{"compound": "amorphous Al2O3 with 7.2×10¹⁴ OH/cm²", "system": "reaction [C4H9O3P]H* + Hf(NMe2)4 → [C4H9O3P]Hf(NMe2)3* + HNMe2 (Hf(NMe2)4 = tetrakis(dimethylamido)hafnium) at a full inhibitor layer of butylphosphonic acid (bound by BuPO3H2 + OH* → PC4H10O3* + H2O; 5.4 per nm²), surface cell area 1.11 nm², p = 10 Pa", "method": "transition-state theory on optB88-vdW//r²SCAN+rVV10", "remark": "not checked against measurements; from a constrained structure, not a true saddle; one patch of a glass that a learned potential made; the reference layer relaxed to a lower form; the slab has a lower form; the top may be a constrained point on the way into the layer; with estimated vibrations", "activation energy of the reaction from the adsorbed state, from the local Arrhenius slope at 250 °C [eV]": 1.01, "log10 of the rate constant from the adsorbed state in s⁻¹ at 250 °C": 0.2, "log10 of the reaction probability per impingement at T = 250 °C": -11.0}
{"compound": "amorphous-phase Ga2O3", "system": "Ga atom (bonded to 5 O; 3.88 Å from the defect) at an O vacancy (charge +2; the missing O was bonded to 3 Ga; nearest metals Ga at 2.2 Å, Ga at 2.4 Å, Ga at 2.7 Å, Ga at 3.4 Å and Ga at 3.5 Å)", "method": "r2SCAN", "remark": "not checked against measurements; a learned potential made the glass; without the cell's charged background, about 0.2 eV higher per unit of positive charge; with the core hole its sign may differ", "initial-state ΔBE(Ga 1s) vs. the Ga mean in the defect-free film [eV]": 0.25, "ΔE_B(Ga 1s, initial state) with respect to the same site in the defect-free cell [eV]": 0.00}